First-principles data

[r2SCAN+rVV10] La5Bi4Se in Immm, orthorhombic: average atomic basin volume of lanthanum from Bader analysis = 25.0 Å3, average atomic basin volume of bismuth from Bader analysis = 46.3 Å3, average atomic basin volume of selenium from Bader analysis = 37.3 Å3
[DFT-r2SCAN] ordered MnCoPdGa0.5Al0.5 in P-4m2, tetragonal: average atomic basin volume of manganese from Bader analysis = 10.7 Å3, average atomic basin volume of cobalt from Bader analysis = 13.8 Å3, average atomic basin volume of palladium from Bader analysis = 18.9 Å3, average atomic basin volume of gallium from Bader analysis = 12.4 Å3, average atomic basin volume of aluminum from Bader analysis = 6.6 Å3
[r2SCAN+rVV10] C2H10ClFeN6O3S2 in P-1, triclinic: average atomic basin volume of chlorine from Bader analysis = 32.6 Å3
[DFT-r2SCAN] BaCdAsF in P4/nmm: average atomic basin volume of barium from Bader analysis = 25.5 Å3, average atomic basin volume of cadmium from Bader analysis = 20.6 Å3, average atomic basin volume of arsenic from Bader analysis = 32.5 Å3, average atomic basin volume of fluorine from Bader analysis = 15.2 Å3
[r2SCAN+U] Ba2Mn3O8 in C2/m, monoclinic: average atomic basin volume of barium from Bader analysis = 24.7 Å3, average atomic basin volume of manganese from Bader analysis = 7.0 Å3, average atomic basin volume of oxygen from Bader analysis = 13.3 Å3
[DFT-r2SCAN] Sc4Ru2ZnGa in R-3m, rhombohedral: average atomic basin volume of scandium from Bader analysis = 10.8 Å3, average atomic basin volume of ruthenium from Bader analysis = 26.8 Å3, average atomic basin volume of zinc from Bader analysis = 19.6 Å3, average atomic basin volume of gallium from Bader analysis = 21.9 Å3
[DFT-r2SCAN] ordered Sr0.5Ca0.5Cu2 in Immm, orthorhombic: average atomic basin volume of strontium from Bader analysis = 19.1 Å3, average atomic basin volume of calcium from Bader analysis = 14.8 Å3, average atomic basin volume of copper from Bader analysis = 22.6 Å3
[r2SCAN+rVV10] Ca5Bi3 in P63/mcm, hexagonal: average atomic basin volume of calcium from Bader analysis = 17.5 Å3, average atomic basin volume of bismuth from Bader analysis = 55.2 Å3
[DFT-r2SCAN] Cs2LiAgF6 in P-3m1: average atomic basin volume of cesium from Bader analysis = 34.4 Å3, average atomic basin volume of lithium from Bader analysis = 2.9 Å3, average atomic basin volume of silver from Bader analysis = 12.4 Å3, average atomic basin volume of fluorine from Bader analysis = 15.7 Å3
[DFT-r2SCAN] Sc2RhSi2 in P4/mbm, tetragonal: average atomic basin volume of scandium from Bader analysis = 11.1 Å3, average atomic basin volume of rhodium from Bader analysis = 23.0 Å3, average atomic basin volume of silicon from Bader analysis = 18.8 Å3
[DFT-r2SCAN] MgCrO4 in Cmcm, orthorhombic: average atomic basin volume of magnesium from Bader analysis = 4.8 Å3, average atomic basin volume of chromium from Bader analysis = 7.1 Å3, average atomic basin volume of oxygen from Bader analysis = 15.1 Å3
[DFT-r2SCAN] Y2B5 in P21/c, monoclinic: average atomic basin volume of yttrium from Bader analysis = 16.1 Å3, average atomic basin volume of boron from Bader analysis = 11.0 Å3
[DFT-r2SCAN] Ca2C2H in C2/c, monoclinic: average atomic basin volume of calcium from Bader analysis = 15.0 Å3, average atomic basin volume of carbon from Bader analysis = 19.1 Å3, average atomic basin volume of hydrogen from Bader analysis = 17.8 Å3
[DFT-r2SCAN] ScMgIrZn in F-43m, cubic: average atomic basin volume of scandium from Bader analysis = 10.4 Å3, average atomic basin volume of magnesium from Bader analysis = 5.4 Å3, average atomic basin volume of iridium from Bader analysis = 30.9 Å3, average atomic basin volume of zinc from Bader analysis = 19.0 Å3
[DFT-r2SCAN] ScZr5N6 in C2/m, monoclinic: average atomic basin volume of scandium from Bader analysis = 8.8 Å3, average atomic basin volume of zirconium from Bader analysis = 11.5 Å3, average atomic basin volume of nitrogen from Bader analysis = 12.9 Å3
[DFT-r2SCAN] CaAgP in P4/nmm, tetragonal: average atomic basin volume of calcium from Bader analysis = 13.9 Å3, average atomic basin volume of silver from Bader analysis = 18.3 Å3, average atomic basin volume of phosphorus from Bader analysis = 29.3 Å3
[DFT-r2SCAN] TiAg3Au12 in P4/mmm, tetragonal: average atomic basin volume of titanium from Bader analysis = 10.2 Å3, average atomic basin volume of silver from Bader analysis = 15.3 Å3, average atomic basin volume of gold from Bader analysis = 18.5 Å3
[DFT-r2SCAN] Gd3Ir in Pnma, orthorhombic: average atomic basin volume of gadolinium from Bader analysis = 25.6 Å3, average atomic basin volume of iridium from Bader analysis = 35.3 Å3
[DFT-r2SCAN] Cr5S4 in I4/m, tetragonal: average atomic basin volume of chromium from Bader analysis = 11.3 Å3, average atomic basin volume of sulfur from Bader analysis = 22.9 Å3
[r2SCAN+rVV10] Ca4SiBr4 in C2/m, monoclinic: average atomic basin volume of calcium from Bader analysis = 14.8 Å3, average atomic basin volume of silicon from Bader analysis = 44.6 Å3, average atomic basin volume of bromine from Bader analysis = 41.0 Å3
[r2SCAN+rVV10] Tl5AsSe4Br2 in Amm2, orthorhombic: average atomic basin volume of thallium from Bader analysis = 32.0 Å3, average atomic basin volume of arsenic from Bader analysis = 17.7 Å3, average atomic basin volume of selenium from Bader analysis = 32.9 Å3, average atomic basin volume of bromine from Bader analysis = 37.0 Å3
[DFT-r2SCAN] Hf4NbSn3 in I4/mcm, tetragonal: average atomic basin volume of hafnium from Bader analysis = 17.6 Å3, average atomic basin volume of niobium from Bader analysis = 18.5 Å3, average atomic basin volume of tin from Bader analysis = 26.9 Å3
[r2SCAN+rVV10] LaMnInSe3 in Cmcm, orthorhombic: average atomic basin volume of lanthanum from Bader analysis = 22.0 Å3, average atomic basin volume of manganese from Bader analysis = 14.2 Å3, average atomic basin volume of indium from Bader analysis = 30.1 Å3, average atomic basin volume of selenium from Bader analysis = 35.6 Å3
[DFT-r2SCAN] Ag3ZnGa3 in P63/m, hexagonal: average atomic basin volume of silver from Bader analysis = 17.9 Å3, average atomic basin volume of zinc from Bader analysis = 14.3 Å3, average atomic basin volume of gallium from Bader analysis = 16.4 Å3